Formula  System  Method  Remark  Shortest bond length N-Al [Å]  Longest bond length N-Al [Å]  Bond length N-Hf (to the adsorbate) [Å]
AlN(10-10) with coadsorbed NH2 and H, one on each first-layer Al and N atom, respectively  surface N atom (bonded to 3 Al, and to Hf of the adsorbate; 1.8 Å below the adsorbate-free surface's top heavy atom) beside the adsorbed product of the step N-H* + N-Hf(NH2)3* → (N)2Hf(NH2)2* + NH3 (earlier: HfCl4 binds at N-H and loses Cl as HCl, then NH3 replaces the grafted group's Cl with NH2, releasing HCl (three times)), coverage 1.08 per nm²  r2SCAN+rVV10  the product may have lower forms  1.85  1.90  2.18